Computed values

Crystal; Space group; System; Functional; Remark; Result
MgZn₂O₃; Amm2, orthorhombic; neutral missing magnesium atom (site 2 of 2), 24-atom supercell; r2SCAN+rVV10; -; "net spin moment of the cell 2 μB; largest spin moment on one atom 0.405 μB"
Pt₅Ni; -; (010) film, approximately 12 Å thick, with Ir on the outermost Pt sites; vdW-DF2; -; density of states within about 0.2 eV of the Fermi level 1.527 states/eV per atom
HfZr₃In₄N₈; I4mm, tetragonal; -; r2SCAN+SOC; doubtful: it includes the strain energy of another functional's geometry; formation energy -0.85 eV/atom
ferroelectric alpha-K₂ZnBr₄; -; neutral missing bromine atom (site 4 of 4), 28-atom supercell; WC; -; "net spin moment of the cell 1 μB; largest spin moment on one atom 0.624 μB"
LaYS₂(112̄0) surface; R3̄m, rhombohedral; slab thickness = 3.9 Å; r²SCAN; -; surface energy 1.12 J/m2
CsRb₂Ag₃AsP; R3m, rhombohedral; -; r²SCAN; -; formation energy -0.44 eV/atom
Co₄Ni₃; P6₃/m, hexagonal; -; PBEsol+DMFT; -; calculated band gap 0.00 eV
Ag₂InGaTe₄(100) surface; I4̄2m, tetragonal; slab thickness = 15.7 Å; r²SCAN; -; ionization energy 4.74 eV
Au₄AgIn; P2/m, monoclinic; -; r²SCAN; -; volume 18.1 Å³/atom
Au₃Cu₇Ga₄; P1̄, triclinic; neutral gold antisite on the gallium site (next to 4 Au and 6 Cu), relative to the pure elements, supercell of 28 atoms; r2SCAN+SOC; doubtful: it includes the strain energy of another functional's geometry; formation energy 0.11 eV
Sr₃Nb₂O₈; R3̄m, rhombohedral; -; PBEsol; -; mean electron effective mass 0.43 m_e
HfZr₂Cu(110) surface; P4/mmm, tetragonal; slab thickness = 6.7 Å; HSE06; -; calculated band gap 0.00 eV
NpCl₃(0001) surface; P6₃/m, hexagonal; slab thickness = 4.2 Å; r²SCAN; -; net magnetic moment 1.00 μB/atom
MgRu₂Sn₂; P4/mbm, tetragonal; -; MACE-MPA-0 (machine-learned potential); -; formation energy -0.12 eV/atom
TaMoSi₂C₄(112̄0) surface; P3m1, trigonal; slab thickness = 6.3 Å; PBEsol; -; density of states within about 0.2 eV of the Fermi level 0.340 states/eV per atom
HfVGa; Imma, orthorhombic; titanium on the vanadium site, 1 of 12 replaced; r²SCAN; -; density of states within about 0.4 eV of the Fermi level 0.886 states/eV per atom